DFT results

HSE06 hybrid DFT predicts that PdPtSi (space group F-43m) (remark: doubtful: it includes the strain energy of another functional's geometry) has an enthalpy of formation of -0.8 eV per atom.
r2SCAN meta-GGA predicts that Ga2InBP4 (space group Pm) has an enthalpy of formation of -0.2 eV per atom.
OFR2 predicts that Pt3SnSe8 (space group C2/m) (remark: doubtful: it includes the strain energy of another functional's geometry) has an enthalpy of formation of -0.4 eV per atom.
r²SCAN+SOC predicts that Al2Ag4TiHf (space group P-6m2) has an enthalpy of formation of 0.0 eV per atom.
GGA-PBEsol gives InPt3 (space group P63/mmc) an enthalpy of formation of -0.3 eV per atom.
optB86b-vdW predicts that PbCu2Ge3As6 (space group P1) (remark: doubtful: it includes the strain energy of another functional's geometry) has an enthalpy of formation of 0.0 eV per atom.
GGA-PBEsol predicts that Fe3PtNi2 (space group Cmmm) has an enthalpy of formation of -0.1 eV per atom.
As measured, InAsO4 (phase not stated) has a formation enthalpy of -233.8 kcal/mol (298 K). DFT-LDA predicts that InAsO4 (space group Cmmm) has an enthalpy of formation of -1.6 eV per atom.
r²SCAN+rVV10 predicts that Ga2InRuMg2 (space group C2/m) has an enthalpy of formation of -0.2 eV per atom.
r2SCAN meta-GGA gives Ir2CaO6 (space group P-31m) an enthalpy of formation of -1.4 eV per atom.
PET-OMat-S (machine-learned potential) predicts that Sn2Mn3VC2 (space group P3m1) has an enthalpy of formation of -0.1 eV per atom.
r2SCAN meta-GGA predicts that GeSn2Si (space group Cm) has an enthalpy of formation of 0.2 eV per atom.
r²SCAN+D3(BJ)-ATM gives Sc2ZrIn (space group P4/mmm) an enthalpy of formation of -0.3 eV per atom.
MS-B86bl gives TiSiO4 (space group I-4) an enthalpy of formation of -2.8 eV per atom.
r²SCAN+rVV10 gives Ni4Se3O (space group I-42m) an enthalpy of formation of -0.3 eV per atom.
PET-MAD-S 1.6 (machine-learned potential) gives HfTiCAs (space group P63mc) an enthalpy of formation of -1.1 eV per atom.
r2SCAN meta-GGA predicts that Sr2PdPtAs2 (space group Pc) has an enthalpy of formation of -1.1 eV per atom.
PBEsol+D3(BJ) gives RbAuO2 (space group C2/m) an enthalpy of formation of -0.8 eV per atom.
rev-vdW-DF2 predicts that TiNb3C4 (space group Cmmm) has an enthalpy of formation of -0.8 eV per atom.
PET-OMAD-S (machine-learned potential) predicts that Al3NP2 (space group P63mc) has an enthalpy of formation of -0.6 eV per atom.
r²SCAN+SOC gives CuBa2 (space group I4/mmm) (remark: doubtful: it includes the strain energy of another functional's geometry) an enthalpy of formation of 0.0 eV per atom.
r²SCAN+D3(BJ)-ATM gives ZrLi2AgNaO4 (space group Cm) (remark: doubtful: it includes the strain energy of another functional's geometry) an enthalpy of formation of -2.2 eV per atom.
Experiment gives PbO2 (Pbcn) a formation enthalpy of -265.77 kJ/mol (α, orthorhombic, 298 K). r2SCAN meta-GGA gives alpha-PbO2 an enthalpy of formation of -1.0 eV per atom.
GGA-PBEsol gives TlNaFr2F6 (space group Fm-3m) an enthalpy of formation of -2.4 eV per atom.